{"formula": "Cs₆PtTe", "sg": "Amm2, orthorhombic", "xc": "rev-vdW-DF2", "D_calc [g/cm^3]": 3.83, "E_hull (compound itself excluded from the hull) [meV atom⁻¹]": 62, "density of states at the Fermi level [per eV per atom]": 0.37}
{"formula": "GaSb doped to 10^20 cm⁻³ with zinc, grown at 700 °C in 10^−1 bar of hydrogen with the anion chemical potential a fraction 0.75 of the way from the anion-poor to the anion-rich limit, and subsequently annealed at 400 °C", "xc": "HSE (33% exact exchange) defect energies in mass action", "remark": "in holes, at the solubility limit", "common logarithm of the doping limit per cubic centimetre": 20.53}